First-principles data

compound & space group & case & method & remark & result \\
\hline
HfNbNiSi$_{2}$ & #12 & (010) slab, 3.8 Å thin film & DFT-PBEsol & - & density of states within about 0.2 eV of the Fermi energy 0.625 states/eV per atom \\
TiRhCu & #107 & (110) slab, 11.1 Å thin film & AM05 & - & work function 4.11 eV \\
V$_{5}$S$_{8}$ & #12 & Zr on the vanadium site (site 1 of 3), sublattice concentration 1/10 & MACE-MPA-0 (machine-learned potential) & - & substitution energy -1.32 eV \\
Ta2WMo3N4 & P4mm & (110) surface, 4.2 Å film & DFT-PBEsol & - & density of states within about 0.2 eV of the Fermi energy 0.895 states/eV per atom \\
TiNbO$_{4}$ & - & (110) surface slab, ~7 Å thick ({100} of the parent tetragonal lattice), outermost O replaced by S & DFT (r2SCAN) & - & density of states within about 0.2 eV of the Fermi energy 0.368 states/eV per atom \\
TiSi$_{2}$C$_{3}$ & #156 & - & DFT (r2SCAN) & - & mean atomic volume 11.2 Å³ per atom \\
ZrVO4F & C2/m & neutral Zr-on-V antisite, 28-atom cell & DFT (r2SCAN) & - & average outward movement of the atoms coordinating the defect site 0.211 Å; largest displacement magnitude among host-lattice atoms 0.410 Å \\
LiFeCl$_{4}$ & #82 & - & DFT (r2SCAN) & - & magnetic moment per atom 0.83 μB/atom \\
W$_{2}$B$_{3}$ & #44 & neutral W vacancy (8-fold site), 25-site supercell, μ_B at the B-rich limit & TM & doubtful: it includes the strain energy of another functional's geometry & ΔE$_{f}$ 3.19 eV \\
Nb$_{6}$MoCr & #139 & Cu on the Cr site, sublattice concentration 1/4 & DFT (r2SCAN) & - & density of states within about 0.4 eV of the Fermi energy 1.008 states/eV per atom \\
Ti$_{3}$CrN$_{4}$ & #65 & - & hybrid DFT (HSE06) & doubtful & theoretical bandgap 0.00 eV \\
PtPdSi & #129 & neutral Pt on the Pd site, relative to the pure elements, supercell of 24 atoms & hybrid DFT (HSE06) & doubtful: it includes the strain energy of another functional's geometry & ΔE$_{f}$ 0.20 eV \\
SrSnS$_{3}$ & #148 & (11-20) slab, 10.2 Å thin film & DFT-PBEsol & - & theoretical bandgap 1.07 eV \\
NpSi & #63 & - & DFT (r2SCAN) & - & a-axis lattice constant 3.532 Å; b-axis length 11.62 Å; unit cell dimension c 6.855 Å; theoretical density 12.52 g cm⁻³; mean nearest-neighbour distance 2.374 Å; min. internuclear distance 2.334 Å \\
Cs$_{2}$SeF$_{2}$Cl$_{4}$ & #139 & neutral native Cl interstitial, cell size N$_{atoms}$ = 36 & DFT-PBEsol & - & M$_{tot}$ per cell 1 Bohr magnetons; largest atomic spin magnetic moment 0.471 Bohr magnetons \\
BiSb5Se2Te7 & P3m1 & S substituting for Se (3-fold site), 1 in 6 & HSE06+D3(BJ) & doubtful: it includes the strain energy of another functional's geometry & substitution energy 0.05 eV \\